First-principles data

HfO3V [No. 148] / r²SCAN+U / shear modulus: 72 GPa / Young's modulus: 190 GPa